DFT results

Compound & Symmetry & System & Theory & Result & experiment \\
\hline
AgCd2AlO4 & I-42m & - & the study of doping limits (r2SCAN, against HSE06's band edges) & n-type pinning energy below the CBM -0.61 eV; p-type dopability limit above the valence band edge 1.47 eV; lower of the n-type and p-type doping limits -0.61 eV & - \\
monazite-type BiPO4 & P21/c & - & r2SCAN+rVV10 & formation energy from the elements -2.15 eV atom⁻¹ & formation enthalpy = -1173 kJ/mol (monoclinic) \\
Fe$_2$As (iron arsenide) & P4/nmm, no. 129 & - & DFT (r2SCAN) & largest local moment 2.94 μB; spontaneous magnetization 0.00 T; spin polarization ratio at the Fermi energy (absolute value) 0.00 %; min(E$_{non}$-FM) − E$_{FM}$ -5 meV per magnetic atom & ordered moment = 1.28 μB (Cu2Sb type, for Fe, M(I) site) \\
Ba$_{24}$Sr$_7$PrO$_{32}$ (barium strontium praseodymium oxide) & R3m, no. 160 & - & DFT (r2SCAN) & formation energy from the elements -2.78 eV atom⁻¹ & - \\
CaB$_2$O$_4$-I & - & - & DD-r2SCANH & E$_g$^dir − E$_g$ (DD-r2SCANH) 0.11 eV & - \\
Sc4TeS2 & Pnma & no spin & DFT (r2SCAN) & volume 20.5 Å³ per atom & - \\
Cr3 O8 P2 & P2$_1$/c, no. 14 & - & r2SCAN+U+rVV10 & calculated lowest direct bandgap 2.16 eV & - \\
AgHf$_7$O$_{16}$ (silver hafnium oxide) & P1, no. 1 & - & DFT (r2SCAN) & volume 11.2 Å³ per atom & - \\
BiIrSe (bismuth iridium selenide) & P2$_1$3, no. 198 & - & DFT (r2SCAN) & volume 21.3 Å³ per atom & - \\
PbUO$_4$ (lead uranium oxide) & Pbcm, no. 57 & - & r2SCAN+rVV10 & volume 15.1 Å³ per atom & - \\
intermetallic Cu$_6$ZnAl$_3$ (101) & P2$_1$/m, no. 11 & - & DFT (r2SCAN) & specific surface energy 1.22 J/m² & - \\
Ba8 C8 F16 O24 Pt1 Zn7 & P$\bar{6}$, no. 174 & without spin polarization & DFT (r2SCAN) & volume 12.6 Å³ per atom & - \\
Sr16Cu7TiO28 & P1 & - & r2SCAN+U & D$_{calc}$ 5.34 g/cm³; energy above the lowest-energy combination of other phases 19 meV/atom & - \\
SrRuO$_3$ (strontium ruthenium oxide) & Pnma, no. 62 & - & DFT (r2SCAN) & elongation of the crystal's equilibrium form 1.07; equilibrium crystal shape (ECS) flatness 1.04; Wulff area fraction of the main facet family 21 %; area-weighted mean surface energy from the Wulff construction 1.344 J/m²; formation energy of a 5 nm nanoparticle -1.925 eV atom⁻¹; sphericity (Wulff construction) 0.96 & - \\
In2Te2S & R3m & - & r2SCAN+rVV10 & volume 31.1 Å³ per atom & - \\
Ba8 Bi8 In8 Ir1 O48 Sr7 (10$\bar{1}$) & P1, no. 1 & - & DFT-PBEsol & specific surface energy 0.80 J/m² & - \\